DFT results

With PBEsol+D3(BJ), we obtain for a (11-20)-oriented surface of rhombohedral MgHgS2 (#160) (8.1 Å film) a calculated E_gap of 1.9 eV.
Calculations on Zn2CdHg3S3Te3 (Cm) with r2SCANh (remark: doubtful: it includes the strain energy of another functional's geometry) yield a mixing enthalpy with respect to R3m CdHgSTe and R3m ZnHgSTe of 1.206 meV atom⁻¹.
Calculations on the (110) surface of L10 PdAu (P4/mmm) (8.0 Å film) with EAM (force field) yield a surface energy γ of 1.3 J m⁻².
Calculations on orthorhombic RhNi4 (#71) with PBE yield a density of states within about 0.4 eV of the Fermi energy of 1.485 states/eV per atom, a spin polarization ratio near the Fermi energy of -42.91 % and a largest on-site spin moment of 0.727 Bohr magnetons.
With PBE+D3(BJ), we obtain for an atomically thin sheet of monoclinic Sn4S5Se3 (#6) (2 layers) a cleaving energy of 0.3 J m⁻².
With PBE, we obtain for a neutral Cu interstitial in chalcopyrite CuInSe2 (I-42d) (32-atom cell) a largest host-atom relaxation distance of 0.235 Å.
Calculations on cubic LuIn3 (#221) with r2SCAN (remark: doubtful: it includes the strain energy of another functional's geometry) yield a formation enthalpy of -0.4 eV/atom.
With PBE, we obtain for a (0 0 1)-oriented surface of powellite (CaMoO4) (5.8 Å film) an IP of 7.4 eV.
Calculations on an atomically thin sheet of monoclinic As4S3Se3 (#8) (1 layer) with PBE+D3(BJ) yield a me* of 0.15 m0.
With PBEsol, we obtain for the (110) surface of ZnO (F-43m) (8.0 Å film) a conduction band minimum below the vacuum level of 4.8 eV. Experimentally, ZnO (P63mc) has an electron affinity of 4.5 eV.
With PW91, we obtain for TaWSi4 (C2/m) (remark: doubtful: it includes the strain energy of another functional's geometry) a formation enthalpy of -0.3 eV/atom.
With LDA, we obtain for a (11-20)-oriented surface of rhombohedral Al2AsBi (#160) (8.4 Å film) an average nearest-neighbor distance of 2.509 Å, a film thickness measured between the outermost atomic centers of 7.489 Å and a shortest nearest-neighbor distance of 2.432 Å.
With PBEsol, we obtain for a substitutional Cu impurity at the Co site in delafossite PtCoO2 (25% Cu) (remark: doubtful) a net μ_spin per cell of 1.646 Bohr magnetons.
Calculations on monoclinic LaLuY2O6 (#8) with r2SCAN yield a formation enthalpy of -3.8 eV/atom.
Calculations on the neutral O self-interstitial in orthorhombic CrOCl (#59) (24-atom cell, from the pure elements) with r2SCAN (remark: doubtful: it includes the strain energy of another functional's geometry) yield an E_f of 0.7 eV.
Calculations on a (11-20)-oriented surface of hexagonal BaAlSi (#187) (4.3 Å film) with PBEsol yield a vacuum work function of 3.1 eV.
Calculations on a (1 1 1)-oriented surface of diamond-cubic Ge (#227) (9.9 Å film, hydrogen-capped) with PBE yield a conduction band minimum below the vacuum level of 3.7 eV.
Calculations on a substitutional N impurity at the O site in anatase-type ZrO2 (#141) (1 in 20) with vdW-DF yield a net μ_spin per cell of 1 Bohr magnetons and a largest on-site spin moment of 0.790 Bohr magnetons.
With PBEsol, we obtain for tetragonal TiMoN (#109) a lattice constant a of 4.186 Å, a c lattice constant of 8.079 Å, a density of 7.405 g/cm³, an average nearest-neighbor distance of 2.036 Å and a shortest nearest-neighbor distance of 2.028 Å.
Calculations on VSe2 (P-3m1) (under +1.5% of biaxial strain in the (0001) plane) with PBE+D3(BJ) yield a lattice constant a of 3.342 Å and a c lattice constant of 5.915 Å. Experimentally, unstrained VSe2 (CdI2 type, P-3m1) has a = 3.355, c = 6.134 Å.
With B3LYP, we obtain for trigonal In3Al3P3Sb2As (#157) a calculated minimum direct band gap of 0.841 eV.
With revPBE, we obtain for a (0 0 1)-oriented surface of orthorhombic CdSb (#61) (4.3 Å film) an IP of 4.3 eV.
With HSE06@PBE, we obtain for a sheet of PAsO4 (Pnma) (2 layers) an IP of 10.1 eV.
Calculations on defect chalcopyrite ZnGa2Te4 (#82) with rSCAN yield a mean atomic volume of 31 Å³/atom.